La3P2 (space group C2/m) by HSE12 => density of states N(E) averaged over approximately EF ± 0.4 eV 0.478 states/eV per atom